With DFT-PBEsol, we obtain for lithium fluoride (LiF) (Fm-3m, no. 225) (ε_biax = +0.8% in the (110) plane) a density ρ of 2.653 g/cm3, an average nearest-neighbour interatomic distance of 2.006 Å, a minimum first-shell coordination distance d_min of Li of 2.006 Å, a longest Li bond length in the first coordination shell of 2.017 Å and a lattice strain Δd/d0 of the (110) planes of -0.372 %. Measurements on unstrained LiF (Fm-3m) find a density of 2.6 g/cm³ (single crystal, 293 K).
With DFT (r2SCAN), we obtain for In7PAs4Sb2 (R3m, no. 160) a density ρ of 5.455 g/cm3, an average nearest-neighbour interatomic distance of 2.653 Å, a lattice parameter a of 4.391 Å, a c of 75.37 Å and a mean distance between the indium site and the 4 closest atoms of 2.692 Å.
Calculations on the copper indium gallium sulfide Cu2InGaS4 (I-4, no. 82) with hybrid DFT (HSE06) yield a density ρ of 4.513 g/cm3, an average nearest-neighbour interatomic distance of 2.330 Å, a lattice parameter a of 5.456 Å, a c of 10.87 Å, a mean separation ⟨d⟩ between gallium and its 4 closest neighbors of 2.298 Å and a mean separation ⟨d⟩ between indium and its 4 closest neighbors of 2.471 Å.
With DFT (r2SCAN), we obtain for Cd5ZnSSe5 (R3, no. 146) a density ρ of 5.372 g/cm3, an average nearest-neighbour interatomic distance of 2.526 Å, a lattice parameter a of 7.367 Å, a c of 20.80 Å and a mean distance between the zinc site and the 4 closest atoms of 2.466 Å.
Calculations on the Cd-Zr-Al compound CdZr2Al (P4/mmm, no. 123) with DFT (r2SCAN) yield a density ρ of 6.605 g/cm3, an average nearest-neighbour interatomic distance of 2.959 Å, a lattice parameter a of 3.010 Å, a c of 8.932 Å and a mean distance between the cadmium site and the 12 closest atoms of 3.160 Å.
With DFT (r2SCAN), we obtain for MgZn7S4Se4 (P3m1, no. 156) a density ρ of 4.468 g/cm3, an average nearest-neighbour interatomic distance of 2.383 Å, a lattice parameter a of 3.926 Å, a c of 25.78 Å and a mean distance between the magnesium site and the 4 closest atoms of 2.480 Å.
With hybrid DFT (HSE06), we obtain for Ba2LaO3F (P4/nmm, no. 129) a density ρ of 5.497 g/cm3, an average nearest-neighbour interatomic distance of 2.403 Å, a lattice parameter a of 4.576 Å, a c of 13.87 Å and a mean distance between the lanthanum site and the 5 closest atoms of 2.329 Å.
With DFT (r2SCAN), we obtain for HfGeN2O (I4mm, no. 107) a density ρ of 6.446 g/cm3, an average nearest-neighbour interatomic distance of 1.891 Å, a lattice parameter a of 3.817 Å, a c of 10.44 Å and a mean distance between the germanium site and the 5 closest atoms of 1.960 Å.